Simulation summary

Cs2ThCl6 (space group P-3m1)
functional: r2SCAN+rVV10 shifted to the HSE06 gap
refractive index for 589 nm light polarised normal to the c axis: 1.75
refractive index n in the crystallographic c direction at λ = 589 nm: 1.73

PbZrO3 (space group Pnma)
functional: r2SCAN shifted to the HSE06 gap+SOC
real part of the refractive index for E ∥ a at 589 nm: 2.51
refractive index nb at 589 nm: 2.53
refractive index n in the crystallographic c direction at λ = 589 nm: 2.54
lab value: PbZrO3 (Pbam): refractive index = 2.16 (at 589 nm, least principal value), refractive index = 2.2 (at 589 nm, greatest principal value)

UBi2Tl2S6 (space group C2/m)
functional: r2SCAN+rVV10 shifted to the HSE06 gap
refractive index at 589 nm at 31° to the c axis: 2.84
refractive index nb at 589 nm: 3.00
RI at 589 nm (vibration direction 13° from a): 3.03

C12H13BF2O4 (space group P-1)
functional: r2SCAN+rVV10 shifted to the HSE06 gap
refractive index at 589 nm at 54° to the c axis: 1.49
RI at 589 nm (vibration direction 31° from a): 1.77
refractive index at 589 nm at 37° to the c axis: 2.24

Mn2Mg11O13 (space group Immm)
functional: r2SCAN+U shifted to the HSE06 gap
real part of the refractive index for E ∥ a at 589 nm: 1.77
refractive index nb at 589 nm: 1.79
refractive index n in the crystallographic c direction at λ = 589 nm: 1.77

Pa2Mn3O8 (space group C2/m)
functional: r2SCAN+U shifted to the HSE06 gap
refractive index at 589 nm at 10° to the c axis: 2.26
refractive index nb at 589 nm: 2.28
refractive index nearly perpendicular to (100) at a wavelength of 589 nm: 2.35

ZnCu2TeO6 (space group C2/c)
functional: r2SCAN shifted to the HSE06 gap
refractive index nb at 589 nm: 2.01
refractive index at 589 nm at 32° to the c axis: 2.20
RI at 589 nm (vibration direction 47° from a): 2.27

CsYBeTe3 (space group Cmcm)
functional: r2SCAN+rVV10 shifted to the HSE06 gap
real part of the refractive index for E ∥ a at 589 nm: 3.06
refractive index nb at 589 nm: 2.54
refractive index n in the crystallographic c direction at λ = 589 nm: 2.75

C12H24N6O6S4 (space group P-1)
functional: r2SCAN+rVV10 shifted to the HSE06 gap
real part of the refractive index for E ∥ a at 589 nm: 1.65
RI at 589 nm (close to the ab-plane normal): 1.71
real part of the refractive index at 589 nm with the electric field 29° off the b axis: 1.86

12R-PbI2
functional: r2SCAN shifted to the HSE06 gap+SOC
refractive index for 589 nm light polarised normal to the c axis: 3.07
refractive index n in the crystallographic c direction at λ = 589 nm: 2.80
lab value: PbI2 (P-3m1): refractive index = 2.8 (at 589 nm, in the basal plane), refractive index = 2.13 (at 589 nm, along c)

HfCrAgS4 (space group Imma)
functional: r2SCAN shifted to the HSE06 gap
real part of the refractive index for E ∥ a at 589 nm: 3.40
refractive index nb at 589 nm: 3.43
refractive index n in the crystallographic c direction at λ = 589 nm: 3.27

BiNa5Se4 (space group Immm)
functional: r2SCAN shifted to the HSE06 gap+SOC
real part of the refractive index for E ∥ a at 589 nm: 3.41
refractive index nb at 589 nm: 2.93
refractive index n in the crystallographic c direction at λ = 589 nm: 3.14

VPaO4 (space group Cmmm)
functional: r2SCAN shifted to the HSE06 gap
real part of the refractive index for E ∥ a at 589 nm: 2.20
refractive index nb at 589 nm: 2.22
refractive index n in the crystallographic c direction at λ = 589 nm: 2.20

Ni2La2O5 (space group P42/m)
functional: r2SCAN+U shifted to the HSE06 gap
refractive index for 589 nm light polarised normal to the c axis: 2.26
refractive index n in the crystallographic c direction at λ = 589 nm: 2.43

K2SeCl4 (space group I4/mmm)
functional: r2SCAN+rVV10 shifted to the HSE06 gap
refractive index for 589 nm light polarised normal to the c axis: 2.09
refractive index n in the crystallographic c direction at λ = 589 nm: 1.60

C14H12CuN6NiO2 (space group C2/c)
functional: r2SCAN+rVV10 shifted to the HSE06 gap
refractive index at 589 nm at 27° to the c axis: 1.53
refractive index nb at 589 nm: 1.89
RI at 589 nm (vibration direction 47° from a): 1.90

AmBa6Cl2F12 (space group P-6)
functional: r2SCAN shifted to the HSE06 gap
refractive index for 589 nm light polarised normal to the c axis: 1.66
refractive index n in the crystallographic c direction at λ = 589 nm: 1.65

Ga3Fr2 (space group I4/mmm)
functional: r2SCAN shifted to the HSE06 gap+SOC
refractive index for 589 nm light polarised normal to the c axis: 4.19
refractive index n in the crystallographic c direction at λ = 589 nm: 3.49

PaFeCsO5 (space group C2/c)
functional: r2SCAN+U shifted to the HSE06 gap
refractive index at 589 nm at 3° to the c axis: 2.04
refractive index nearly perpendicular to (100) at a wavelength of 589 nm: 2.77
refractive index nb at 589 nm: 3.20

IrNiO4 (space group P2/c)
functional: r2SCAN+U shifted to the HSE06 gap
RI at 589 nm (vibration direction 23° from a): 4.01
refractive index nb at 589 nm: 3.74
refractive index at 589 nm at 24° to the c axis: 4.42

C9H9BrCuN5 (space group P-1)
functional: r2SCAN+rVV10 shifted to the HSE06 gap
real part of the refractive index at 589 nm with the electric field 41° off the b axis: 1.61
RI at 589 nm (vibration direction 28° from a): 1.93
refractive index at 589 nm at 45° to the c axis: 2.07

C12H20N10O6Zn (space group P-1)
functional: r2SCAN+rVV10 shifted to the HSE06 gap
RI at 589 nm (vibration direction 9° from a): 1.49
real part of the refractive index at 589 nm with the electric field 47° off the b axis: 1.80
refractive index at 589 nm at 42° to the c axis: 1.94

ScKS2 (space group P63/mmc)
functional: r2SCAN shifted to the HSE06 gap
refractive index for 589 nm light polarised normal to the c axis: 2.43
refractive index n in the crystallographic c direction at λ = 589 nm: 2.25

Ba2HoInSe5 (space group Cmc21)
functional: r2SCAN+rVV10 shifted to the HSE06 gap
real part of the refractive index for E ∥ a at 589 nm: 2.75
refractive index nb at 589 nm: 2.67
refractive index n in the crystallographic c direction at λ = 589 nm: 2.73

SrCaZn2F8 (space group I-4)
functional: r2SCAN shifted to the HSE06 gap
refractive index for 589 nm light polarised normal to the c axis: 1.48
refractive index n in the crystallographic c direction at λ = 589 nm: 1.47

PtSnS4 (space group C2/m)
functional: r2SCAN+rVV10 shifted to the HSE06 gap
RI at 589 nm (vibration direction 34° from a): 3.33
refractive index at 589 nm at 23° to the c axis: 3.55
refractive index nb at 589 nm: 3.82

Cr(SO4)2 (space group P1)
functional: r2SCAN+U shifted to the HSE06 gap
refractive index at 589 nm at 32° to the c axis: 1.05
RI at 589 nm (vibration direction 25° from a): 1.31
real part of the refractive index at 589 nm with the electric field 33° off the b axis: 1.53

ZnCdMg14O16 (space group Pmmm)
functional: r2SCAN shifted to the HSE06 gap
real part of the refractive index for E ∥ a at 589 nm: 1.77
refractive index nb at 589 nm: 1.76
refractive index n in the crystallographic c direction at λ = 589 nm: 1.75

TlHg3As2Cl3 (space group Pbcm)
functional: r2SCAN+rVV10 shifted to the HSE06 gap
real part of the refractive index for E ∥ a at 589 nm: 2.95
refractive index nb at 589 nm: 2.97
refractive index n in the crystallographic c direction at λ = 589 nm: 3.05

ErYCu2O4 (space group P-3m1)
functional: r2SCAN shifted to the HSE06 gap
refractive index for 589 nm light polarised normal to the c axis: 2.20
refractive index n in the crystallographic c direction at λ = 589 nm: 2.01

AgPu(SO4)2 (space group C2/m)
functional: r2SCAN shifted to the HSE06 gap
RI at 589 nm (vibration direction 5° from a): 1.66
refractive index nb at 589 nm: 1.68
RI at 589 nm (close to the ab-plane normal): 1.70

Nb2Bi2PbO9 (space group I4/mmm)
functional: r2SCAN shifted to the HSE06 gap
refractive index for 589 nm light polarised normal to the c axis: 2.56
refractive index n in the crystallographic c direction at λ = 589 nm: 2.48